Calculations on CoTi2Ge2 in P4/mbm with PBEsol yield a volume per atom of 14.3 Å³/atom.
Calculations on monoclinic TiMn2S4 in #12 with PBEsol yield a volume per atom of 15.2 Å³/atom.